| crystal | space group | theory | result |
|---|---|---|---|
| NbWB2 | Amm2, #38 | DFT (r2SCAN) | volume per atom 10.8 Å³/atom |
| NaBiO2 | C2/c, #15 | r2SCAN+D3 | magnetic moment per atom 0.00 μ_B/atom |